Simulation summary

r2SCAN + dilute-defect thermodynamics gives a Si_i center in WSi2 (tungsten disilicide) (I4/mmm) (in an open site, not as a dumbbell, lowest such form found) (remark: not checked against measurements; may not be converged with the cell's size) an effective (Arrhenius) formation energy at 300 °C (stoichiometric crystal) of 5.94 eV, an effective (Arrhenius) formation energy at 300 °C (0.2 at.% excess Si) of 4.93 eV and an effective (Arrhenius) formation energy at 300 °C (0.2 at.% excess W) of 7.68 eV.